formula; space group; system; method; remark; result; experiment
KAgO2; Pmmm; -; r2SCAN; -; cell volume per atom 16 Å³/atom; -
Sr2HfNiO6; P4/mmm; -1.5% biaxial strain in the (110) plane; PBEsol; -; "highest spin moment of any atom 0.032 Bohr magnetons; total energy per atom referenced to zero strain 5.837 meV per atom; average in-plane stress (σ_xx + σ_yy)/2 (tensile > 0) -4.998 GPa"; -
Sc4SiGeO10; I-4m2; +4.5% shear strain between [110] and [001]; MGGAC; -; calculated minimum vertical band gap 3.658 eV; -
ScTi2Cr3; P4/mmm; -; PBEsol; not the ground state; "D(E) averaged from about 0.2 eV below to about 0.2 eV above E_F 1.433 states/eV per atom; spin polarisation near the Fermi level -28.71 %; highest spin moment of any atom 1.910 Bohr magnetons"; -
Mo4W5; C2/m; -; PBEsol; -; D(E) averaged from about 0.2 eV below to about 0.2 eV above E_F 0.536 states/eV per atom; -
LiLaTe2; R-3m; -; AM05; -; "hole eff. mass (directional harmonic avg.) 0.550 m_e; VRH shear modulus G 18.94 GPa; modulus of elasticity (Hill average) 47.77 GPa; C11 64.00 GPa; C12 20.59 GPa"; -
In5GaSb3As3; Cm; -; MACE-MPA-0 (machine-learned potential); -; heat of formation -0.2 eV/atom; -
orthorhombic SiSe2; Ibam; +3% biaxial strain in the (001) plane; rev-vdW-DF2; -; lowest q = 0 optical phonon frequency ν_opt (minus sign if imaginary) 43.77 cm^-1; -
MgSc3Pt2; P4/mmm; -; HSE06; -; D(E) averaged from about 0.2 eV below to about 0.2 eV above E_F 0.400 states/eV per atom; -
TiVS2Se2; P-3m1; on the lattice of HfVS2Se2; LDA; -; "D(E) averaged from about 0.2 eV below to about 0.2 eV above E_F 0.515 states/eV per atom; spin polarisation near the Fermi level 4.11 %; highest spin moment of any atom 0.531 Bohr magnetons; K_u -0.078 MJ/m³; M_orb for the most magnetic atomic species -0.004 Bohr magnetons"; -
Tl4S5Te; I4/m; -; MS1; -; D(E) averaged from about 0.2 eV below to about 0.2 eV above E_F 0.422 states/eV per atom; -
Li7Nb12N24; P-1; -; r2SCAN; -; "D(E) averaged from about 0.4 eV below to about 0.4 eV above E_F 0.154 states/eV per atom; VRH shear modulus G 43.10 GPa; modulus of elasticity (Hill average) 111.6 GPa; polycrystalline Poisson's ratio ν (Hill average) 0.295; polycrystalline longitudinal elastic wave velocity v_l 5.566 km s⁻¹; polycrystalline shear wave velocity 3.000 km s⁻¹"; -
Cr3Fe; Cmcm; -2.4% biaxial strain in the (001) plane, other dimensions held; r2SCAN; doubtful: the cells may be in different spin or electronic states, so their differences needn't come from the stated change; D(E) averaged from about 0.2 eV below to about 0.2 eV above E_F 0.615 states/eV per atom; -
Cd2TaN3; C2/m; -; r2SCAN; -; "density 9.853 g/cm3; mean NN distance 2.180 angstrom; a-axis length 5.630 angstrom; cell parameter along the b axis 9.791 angstrom; cell parameter along the c axis 5.802 angstrom; ∠(a, c) of the conventional cell 109.3 deg"; -
Zr2W3Cr; R-3m; -; WC; -; calculated electronic band gap 0.0 eV; -
In4AlP4Sb; Imm2; -; PBEsol; -; cell volume per atom 26 Å³/atom; -
ScPt3Ge; P4mm; -; PBEsol; -; lowest q = 0 optical phonon frequency ν_opt (minus sign if imaginary) 96.99 cm^-1; -
TiRhCuSn; F-43m; -; PBEsol+DMFT; -; "highest long-lived on-site d-electron moment in the paramagnetic (PM) phase 0.099 Bohr magnetons; max. instantaneous d moment 1.615 Bohr magnetons; quasiparticle mass renormalisation 1.150"; -
InF3; R-3c; -2% biaxial strain in the (0001) plane; LDA; -; electron effective mass 0.63 m_e; -
gallium fluoride (GaF3); R-3c; -; HSE06@PBE; -; calculated electronic band gap 7.3 eV; band gap 9.8 eV
LuCo2In; Pmma; -; AM05; doubtful: it includes the strain energy of another functional's geometry; heat of formation -0.2 eV/atom; -
Pt5Au; Cmmm; -; LAK; -; cell volume per atom 17 Å³/atom; -
ScAsSeTe2; R-3m; -; HSE06+D3(BJ); -; calculated minimum vertical band gap 0.908 eV; -
IrAlO4; I41md; -2% uniaxial strain along [110]; optB88-vdW; -; D(E) averaged from about 0.4 eV below to about 0.4 eV above E_F 0.320 states/eV per atom; -